Simulation summary

crystal & space group & functional & remark & calculated bandgap [eV] & measured \\
\hline
LiCuAl₂S₄ & I-4 & r²SCANh & - & 3.46 & - \\
Ba₂₃Sr₆BeO₃₀ & P1 & PBE0 & - & 4.43 & - \\
Sm₃AlO₆ & R-3 & hybrid DFT (HSE06) & 4f levels left out & 5.76 & - \\
Ba₁₅GdSc₁₆O₄₀ & Pm & DFT (r2SCAN) & - & 0.00 & - \\
3R-moly disulfide & - & hybrid DFT (HSE06) & - & 1.44 & - \\
Zn₃TeSe₂ & P3m1 & hybrid DFT (HSE06) & - & 1.42 & - \\
Mg₃ZnTe₄ & P-43m & r²SCAN+rVV10 & - & 2.39 & - \\
Ga4SbAs3 & P3m1 & hybrid DFT (HSE06) & - & 0.33 & GaAs0.75Sb0.25 (alloy, F-43m): band gap 1.08 eV (film, 300 K, photoemission) \\